compound & symmetry & functional & result \\
\hline
K2LiMgCl5 & Cmc21 & r2SCAN+rVV10 & electron occupation of the 3p subshell per potassium atom 6.0; DOS-weighted average of E − E$_{VBM}$ over occupied K 3p states -11.08 eV; electron occupation of the 3p subshell per chlorine atom 5.8; DOS-weighted average of E − E$_{VBM}$ over occupied Cl 3p states -1.23 eV \\
Pd-Pt-Cu compound Pd$_{12}$PtCu$_{6}$ & R-3 & r2SCAN & electron occupation of the 4d subshell per palladium atom 9.3; E$_{F}$-referenced center of mass of the occupied Pd 4d partial DOS -2.61 eV; electron occupation of the 5d subshell per platinum atom 9.0; E$_{F}$-referenced center of mass of the occupied Pt 5d partial DOS -2.98 eV; electron occupation of the 3d subshell per copper atom 9.8; E$_{F}$-referenced center of mass of the occupied Cu 3d partial DOS -2.02 eV \\
TlCrP$_{2}$O$_{7}$ & P2$_{1}$/c & r2SCAN+U & electron occupation of the 6s subshell per thallium atom 1.9; DOS-weighted average of E − E$_{VBM}$ over occupied Tl 6s states -2.36 eV; electron occupation of the 6p subshell per thallium atom 0.4; DOS-weighted average of E − E$_{VBM}$ over occupied Tl 6p states -3.39 eV; electron occupation of the 3d subshell per chromium atom 4.0; DOS-weighted average of E − E$_{VBM}$ over occupied Cr 3d states -2.15 eV \\
La3Pd7Ga2 & I4/mmm & r2SCAN & electron occupation of the 5d subshell per lanthanum atom 2.0; E$_{F}$-referenced center of mass of the occupied La 5d partial DOS -2.68 eV; electron occupation of the 4f subshell per lanthanum atom 0.2; E$_{F}$-referenced center of mass of the occupied La 4f partial DOS -2.46 eV; electron occupation of the 4d subshell per palladium atom 9.3; E$_{F}$-referenced center of mass of the occupied Pd 4d partial DOS -3.13 eV \\
Ti-Rh-Pd-Zn compound TiRhPdZn & I-4m2 & r2SCAN & electron occupation of the 3d subshell per titanium atom 2.8; E$_{F}$-referenced center of mass of the occupied Ti 3d partial DOS -2.52 eV; electron occupation of the 4d subshell per rhodium atom 8.5; E$_{F}$-referenced center of mass of the occupied Rh 4d partial DOS -2.84 eV; electron occupation of the 4d subshell per palladium atom 9.3; E$_{F}$-referenced center of mass of the occupied Pd 4d partial DOS -3.97 eV \\
La$_{2}$As$_{4}$O$_{9}$ & P-1 & r2SCAN & electron occupation of the 5d subshell per lanthanum atom 1.1; DOS-weighted average of E − E$_{VBM}$ over occupied La 5d states -3.27 eV; electron occupation of the 4f subshell per lanthanum atom 0.2; DOS-weighted average of E − E$_{VBM}$ over occupied La 4f states -2.28 eV; electron occupation of the 4s subshell per arsenic atom 1.3; DOS-weighted average of E − E$_{VBM}$ over occupied As 4s states -6.92 eV \\
Hf-Ru-In compound Hf$_{4}$Ru$_{5}$In & P4/mmm & r2SCAN & electron occupation of the 5p subshell per indium atom 2.1; E$_{F}$-referenced center of mass of the occupied In 5p partial DOS -3.44 eV \\
Zn16Al13 & I-43m & r2SCAN & electron occupation of the 3d subshell per zinc atom 10; E$_{F}$-referenced center of mass of the occupied Zn 3d partial DOS -7.84 eV; electron occupation of the 3p subshell per aluminum atom 2.8; E$_{F}$-referenced center of mass of the occupied Al 3p partial DOS -4.25 eV \\
LiFeP$_{2}$O$_{7}$ & P2$_{1}$ & r2SCAN+U & electron occupation of the 3d subshell per iron atom 5.6; DOS-weighted average of E − E$_{VBM}$ over occupied Fe 3d states -5.63 eV; electron occupation of the 3p subshell per phosphorus atom 1.1; DOS-weighted average of E − E$_{VBM}$ over occupied P 3p states -5.22 eV; electron occupation of the 2p subshell per oxygen atom 5.1; DOS-weighted average of E − E$_{VBM}$ over occupied O 2p states -2.84 eV \\
Ba2Co2Ge2N & P-1 & r2SCAN & electron occupation of the 5p subshell per barium atom 6.0; E$_{F}$-referenced center of mass of the occupied Ba 5p partial DOS -13.66 eV; electron occupation of the 3d subshell per cobalt atom 7.8; E$_{F}$-referenced center of mass of the occupied Co 3d partial DOS -2.22 eV; electron occupation of the 4s subshell per germanium atom 1.6; E$_{F}$-referenced center of mass of the occupied Ge 4s partial DOS -8.59 eV \\
Mg-Ir-Pd-In compound Mg$_{3}$IrPd$_{2}$In$_{3}$ & P-62m & r2SCAN & electron occupation of the 5d subshell per iridium atom 8.3; E$_{F}$-referenced center of mass of the occupied Ir 5d partial DOS -2.57 eV; electron occupation of the 4d subshell per palladium atom 9.5; E$_{F}$-referenced center of mass of the occupied Pd 4d partial DOS -3.02 eV; electron occupation of the 5s subshell per indium atom 1.3; E$_{F}$-referenced center of mass of the occupied In 5s partial DOS -5.97 eV \\
Bi2ZnO6 & P-31m & r2SCAN & electron occupation of the 2p subshell per oxygen atom 5.0; DOS-weighted average of E − E$_{VBM}$ over occupied O 2p states -2.10 eV \\
rhombohedral InSe & - & r2SCAN+rVV10 & electron occupation of the 5s subshell per indium atom 1.1; DOS-weighted average of E − E$_{VBM}$ over occupied In 5s states -5.68 eV; electron occupation of the 5p subshell per indium atom 1.7; electron occupation of the 4p subshell per selenium atom 4.5; DOS-weighted average of E − E$_{VBM}$ over occupied Se 4p states -2.85 eV \\
Sr8Bi2Sb3 & Cmmm & r2SCAN+rVV10 & electron occupation of the 6s subshell per bismuth atom 1.8; E$_{F}$-referenced center of mass of the occupied Bi 6s partial DOS -10.97 eV; electron occupation of the 6p subshell per bismuth atom 4.9; E$_{F}$-referenced center of mass of the occupied Bi 6p partial DOS -2.44 eV; electron occupation of the 5s subshell per antimony atom 1.8; E$_{F}$-referenced center of mass of the occupied Sb 5s partial DOS -9.24 eV \\
Eu$_{2}$Ir$_{2}$GeC & Immm & r2SCAN & electron occupation of the 4s subshell per germanium atom 1.4; E$_{F}$-referenced center of mass of the occupied Ge 4s partial DOS -9.52 eV; electron occupation of the 4p subshell per germanium atom 2.9; E$_{F}$-referenced center of mass of the occupied Ge 4p partial DOS -3.59 eV; electron occupation of the 2p subshell per carbon atom 3.1; E$_{F}$-referenced center of mass of the occupied C 2p partial DOS -4.58 eV \\
CaRhZnGe$_{2}$ (calcium rhodium zinc germanide) & I-4m2 & r2SCAN & electron occupation of the 4d subshell per rhodium atom 8.5; E$_{F}$-referenced center of mass of the occupied Rh 4d partial DOS -2.53 eV; electron occupation of the 3d subshell per zinc atom 9.9; E$_{F}$-referenced center of mass of the occupied Zn 3d partial DOS -7.75 eV; electron occupation of the 4s subshell per germanium atom 1.5; E$_{F}$-referenced center of mass of the occupied Ge 4s partial DOS -9.16 eV \\
Nb-Ni-Rh-Zn compound NbNiRhZn & F-43m & r2SCAN & electron occupation of the 3d subshell per zinc atom 9.9; DOS-weighted average of E − E$_{VBM}$ over occupied Zn 3d states -7.26 eV \\
GaOF & P4$_{1}$2$_{1}$2 & r2SCAN & electron occupation of the 4s subshell per gallium atom 0.5; DOS-weighted average of E − E$_{VBM}$ over occupied Ga 4s states -5.74 eV; electron occupation of the 4p subshell per gallium atom 0.7; DOS-weighted average of E − E$_{VBM}$ over occupied Ga 4p states -3.64 eV; electron occupation of the 2p subshell per oxygen atom 5.0; DOS-weighted average of E − E$_{VBM}$ over occupied O 2p states -1.99 eV \\
Sc-Co-Pt compound Sc$_{6}$CoPt$_{5}$ & Cmmm & r2SCAN & electron occupation of the 3d subshell per scandium atom 1.8; E$_{F}$-referenced center of mass of the occupied Sc 3d partial DOS -2.86 eV; electron occupation of the 3d subshell per cobalt atom 7.8; E$_{F}$-referenced center of mass of the occupied Co 3d partial DOS -2.20 eV; electron occupation of the 5d subshell per platinum atom 9.0; E$_{F}$-referenced center of mass of the occupied Pt 5d partial DOS -3.90 eV \\
Nb-V-In compound NbV$_{4}$In & F-43m & r2SCAN & electron occupation of the 4d subshell per niobium atom 4.4; E$_{F}$-referenced center of mass of the occupied Nb 4d partial DOS -1.74 eV; electron occupation of the 3d subshell per vanadium atom 4.0; E$_{F}$-referenced center of mass of the occupied V 3d partial DOS -1.52 eV; electron occupation of the 5s subshell per indium atom 1.1; E$_{F}$-referenced center of mass of the occupied In 5s partial DOS -6.73 eV \\
C5H14AsNO4 & P21 & r2SCAN+rVV10 & electron occupation of the 4p subshell per arsenic atom 1.2; DOS-weighted average of E − E$_{VBM}$ over occupied As 4p states -4.33 eV; electron occupation of the 2p subshell per oxygen atom 5.0; DOS-weighted average of E − E$_{VBM}$ over occupied O 2p states -2.12 eV; electron occupation of the 2p subshell per nitrogen atom 3.7; DOS-weighted average of E − E$_{VBM}$ over occupied N 2p states -5.97 eV \\
Na2CuV2O4F6·2H2O & P21/c & r2SCAN+U & electron occupation of the 1s subshell per hydrogen atom 0.3; DOS-weighted average of E − E$_{VBM}$ over occupied H 1s states -7.20 eV; electron occupation of the 2p subshell per fluorine atom 5.6; DOS-weighted average of E − E$_{VBM}$ over occupied F 2p states -3.26 eV \\
Fr$_{4}$FeSbCl$_{12}$ & P4/mmm & r2SCAN+U+rVV10 & electron occupation of the 3d subshell per iron atom 5.8; DOS-weighted average of E − E$_{VBM}$ over occupied Fe 3d states -5.56 eV; electron occupation of the 5s subshell per antimony atom 1.3; DOS-weighted average of E − E$_{VBM}$ over occupied Sb 5s states -11.34 eV; electron occupation of the 5p subshell per antimony atom 2.2; electron occupation of the 3p subshell per chlorine atom 5.5 \\
La2MgZn3Ga4 & P-4m2 & r2SCAN & electron occupation of the 5d subshell per lanthanum atom 2.4; E$_{F}$-referenced center of mass of the occupied La 5d partial DOS -2.12 eV; electron occupation of the 4f subshell per lanthanum atom 0.2; E$_{F}$-referenced center of mass of the occupied La 4f partial DOS -1.46 eV; electron occupation of the 3d subshell per zinc atom 9.9; E$_{F}$-referenced center of mass of the occupied Zn 3d partial DOS -7.46 eV \\
TaVO4 & P2/c & r2SCAN+U & electron occupation of the 5d subshell per tantalum atom 2.3; DOS-weighted average of E − E$_{VBM}$ over occupied Ta 5d states -5.39 eV; electron occupation of the 3d subshell per vanadium atom 3.0; DOS-weighted average of E − E$_{VBM}$ over occupied V 3d states -2.14 eV; electron occupation of the 2p subshell per oxygen atom 4.9; DOS-weighted average of E − E$_{VBM}$ over occupied O 2p states -4.14 eV \\
NaMn$_{2}$CrF$_{8}$ (sodium manganese chromium fluoride) & Cmmm & r2SCAN+U & electron occupation of the 3d subshell per manganese atom 5.1; DOS-weighted average of E − E$_{VBM}$ over occupied Mn 3d states -1.94 eV; electron occupation of the 3d subshell per chromium atom 3.8; DOS-weighted average of E − E$_{VBM}$ over occupied Cr 3d states -3.02 eV; electron occupation of the 2p subshell per fluorine atom 5.7; DOS-weighted average of E − E$_{VBM}$ over occupied F 2p states -4.56 eV \\
Cu$_{3}$AsO$_{4}$ & P-43m & r2SCAN & electron occupation of the 2p subshell per oxygen atom 5.0; E$_{F}$-referenced center of mass of the occupied O 2p partial DOS -6.29 eV \\
La$_{2}$MgPd$_{3}$Si$_{4}$ (lanthanum magnesium palladium silicide) & P-4m2 & r2SCAN & electron occupation of the 5d subshell per lanthanum atom 2.3; E$_{F}$-referenced center of mass of the occupied La 5d partial DOS -2.52 eV; electron occupation of the 4f subshell per lanthanum atom 0.2; E$_{F}$-referenced center of mass of the occupied La 4f partial DOS -1.80 eV; electron occupation of the 4d subshell per palladium atom 9.2; E$_{F}$-referenced center of mass of the occupied Pd 4d partial DOS -3.92 eV \\
Sc-Zn-Ga compound Sc$_{2}$ZnGa$_{2}$ & P4/mbm & r2SCAN & electron occupation of the 4p subshell per gallium atom 2.8; E$_{F}$-referenced center of mass of the occupied Ga 4p partial DOS -2.62 eV \\
RaSrCl4 & P4/mmm & r2SCAN+rVV10 & electron occupation of the 3p subshell per chlorine atom 5.8; DOS-weighted average of E − E$_{VBM}$ over occupied Cl 3p states -1.04 eV \\
Y-Au-In-Ga compound Y$_{2}$Au$_{4}$InGa$_{3}$ & P-4m2 & r2SCAN & electron occupation of the 4d subshell per yttrium atom 2.0; E$_{F}$-referenced center of mass of the occupied Y 4d partial DOS -2.36 eV; electron occupation of the 5d subshell per gold atom 9.5; E$_{F}$-referenced center of mass of the occupied Au 5d partial DOS -5.25 eV; electron occupation of the 5s subshell per indium atom 1.1; E$_{F}$-referenced center of mass of the occupied In 5s partial DOS -6.16 eV \\
ScFeRu & Imma & r2SCAN & electron occupation of the 3d subshell per scandium atom 1.9; E$_{F}$-referenced center of mass of the occupied Sc 3d partial DOS -1.92 eV; electron occupation of the 3d subshell per iron atom 6.7; E$_{F}$-referenced center of mass of the occupied Fe 3d partial DOS -2.74 eV; electron occupation of the 4d subshell per ruthenium atom 7.4; E$_{F}$-referenced center of mass of the occupied Ru 4d partial DOS -2.64 eV \\